Simulation summary

According to LAK, AgAuRe2O8 (space group I-4) (remark: doubtful: it includes the strain energy of another functional's geometry) has a mixing energy relative to AgReO₄ and AuReO₄ in the I41/a structure of 0.099 meV per atom.